DFT results

HISS gives GaIn3P2Sb2 [Amm2] a calculated energy band gap of 0.64 eV. HSE06 hybrid DFT predicts that Mn2Ag2AsS6 [C2] has a calculated energy band gap of 0.00 eV.